Computed values

1. ZnCd2MgO4 in No. 160: PBEsol lattice constant a 3.371 Å, lattice constant c 34.02 Å, density 5.633 g/cm³, mean distance to the nearest neighbour 2.021 Å